compound & space group & case & method & remark & result \\
\hline
Sc2NiAg(110) slab & P4/mmm, tetragonal & film thickness 6.7 Å & DFT (r2SCAN) & - & mean density of states in a window of roughly ±0.2 eV centred on EF 0.725 states/eV per atom \\
Nb2IrAl3(10-10) slab & P6_3/mmc, hexagonal & film thickness 13.4 Å & DFT (PBEsol) & - & mean density of states in a window of roughly ±0.2 eV centred on EF 0.487 states/eV per atom \\
Sc2As & P-62m & (10-10) surface, 6.3 Å film & r2SCAN+rVV10 & - & mean density of states in a window of roughly ±0.2 eV centred on EF 1.054 states/eV per atom \\
Fe2Co2Ni(11-20) slab & R3m, rhombohedral & film thickness 7.4 Å & HSE12s & - & mean density of states in a window of roughly ±0.2 eV centred on EF 0.171 states/eV per atom; spin polarization near the Fermi level 14.31 %; maximum site-projected spin moment 3.488 μ_B \\
V3Mo3Si2 & R32, rhombohedral & - & HSE12s & - & mean density of states in a window of roughly ±0.2 eV centred on EF 0.321 states/eV per atom \\
Ti2Ni3 & Cmcm, orthorhombic & - & BEEF-vdW & - & mean density of states in a window of roughly ±0.2 eV centred on EF 0.759 states/eV per atom \\
Mn2Rh3Si & Cmmm & (010) surface, 6.3 Å film & hybrid DFT (HSE06) & - & mean density of states in a window of roughly ±0.2 eV centred on EF 0.299 states/eV per atom; spin polarization near the Fermi level 9.60 %; maximum site-projected spin moment 4.412 μ_B \\
TiNb2CN2(110) slab & I4/mmm, tetragonal & film thickness 4.3 Å & DFT (r2SCAN) & doubtful & mean density of states in a window of roughly ±0.2 eV centred on EF 0.510 states/eV per atom \\